Simulation summary

With ωB97X-D3(BJ), we obtain for gaseous MnO3⁻ (singlet, anion of: manganese trioxide) a distance from the manganese centre to a ligand oxygen atom of 1.582 Å and an angle between two Mn–O bonds of 120 degrees.